Calculated properties

Compound & Case & Functional & Remark & Result \\
\hline
gaseous Pt(CO)2 & name: dicarbonylplatinum & binary-encounter-Bethe (BEB) theory on G0W0 levels//ωB97X-D3(BJ) & not checked against measurements & maximum of the total ionization cross section σ_ion(E) for electron collisions 13.3 Å²; electron energy at the ionization cross section maximum 80 eV \\
Si₂H₆ on an aminated monoclinic HfO₂(001) slab with 3.8 bridging NH₂ and 3.8 bridging OH per nm² & molecular adsorption, coverage 0.95 nm⁻² & r2SCAN+rVV10 & the surface is metastable, as it has a lower form & distortion energy of the surface on adsorption 0.02 eV; E_def(adsorbate) 0.02 eV; interaction energy between the deformed adsorbate and the deformed surface -0.54 eV; E_ads,nl (nonlocal dispersion part of the adsorption energy) -0.29 eV \\